{"formula": "sapphire (alumina)", "case": "O-site N next to O-site N, charge -1, spin 1/2, about C1 symmetry, nucleus: O with 4 Al at 1.86 to 1.99 Å, 2.74 Å from the atom with the most spin", "xc": "r²SCAN on HSE06 geometries", "quadrupole coupling eQVzz/h of ¹⁷O [MHz]": 2.28, "net spin on the atom (in its Voronoi cell) [electrons]": 0.025}
{"formula": "OSG network (SiCOH) of composition Si27C18O45H54 with 1.5 silicon atoms per CH3 group", "case": "reaction Si-O + CH3OH → Si-OCH3 + H-O of one molecule with one Si-O bond, representative scissile bond of 1.62 Å, attacked Si center bearing 3 O and 1 C, departing O 2-fold coordinated by Si with a bond angle of 150°", "xc": "r²SCAN on r²SCAN+rVV10 geometries", "remark": "barely checked against measurements; the glass is a bond-switching model; probably about 0.2 eV too low, to judge by coupled cluster on molecules", "transition-state energy (relative to the free gas and the empty glass) [eV]": 1.59, "activation barrier (from the molecule's lowest state beside the bond) [eV]": 1.72}